HfTa4W5 [No. 123] by GGA-PBEsol => DOS near EF (about ±0.2 eV) 0.867 states/eV per atom